CdGeRb₂Te₆Zn₂ [P2₁2₁2₁] | r2SCAN | net moment 0.00 μB/atom
Ti₃Be₇Si₂ (titanium beryllium silicide) [C2], spin-orbit: if heavy | r2SCAN | resistivity at 300 K of a square wire 8 nm wide in r2SCAN, with any correction for spin-orbit coupling 82.6 μΩ cm
CuMg₄V₃O₁₂ (copper magnesium vanadium oxide) [I4̄2d], temperature: 300 | Boltzmann equation in the hybrid HSE06 | mean width of the phonons, as a share of their frequency, in HSE06 at 300 K 19.0 %
ordered Mg₀.₅Cd₀.₅Se₂ [R3̄] | r2SCAN+rVV10 | calculated band gap 1.47 eV
Bi₅In₂O₁₂ (bismuth indium oxide) [C2/m] | r2SCAN, from the Fermi surface | mean plasma frequency 1.36 eV
Br₂Ge [Cmcm] | r2SCAN+rVV10 | density 3.66 g/cm³ | energy above competing phases 25 meV/atom | cohesive energy 2.88 eV/atom
Ca₃InO₄ (calcium indium oxide) [Pm3̄m] | r2SCAN | width of the clear window above the lowest plasmon 1.26 eV | width of the hyperbolic range of photon energy 0.00 eV | chroma C* 26 | lightness L* 30 | redness a* 2 | yellowness b* -26
Li₂Ba₃Fe₄As₆ (lithium barium iron arsenide) [Immm] | r2SCAN | volume 22.1 Å³/atom